Computed values

When Sr4PBiO [I4mm] is calculated with hybrid DFT (HSE06), the theoretical band gap is 1.71 eV.
We ran hybrid DFT (HSE06) on Si3GeC4 [Amm2] (at 12 GPa) and found that its d_max from C to its first coordination shell is 1.957 Å and its volume change is -5.090 %.
When Hf4SnS9Se [P3m1] is calculated with HSE06+D3, the theoretical band gap is 1.24 eV.
When CSi4 [I41/amd] is calculated with PET-MAD-S 1.6 (machine-learned potential), the cell volume per atom is 15.6 Å³ per atom.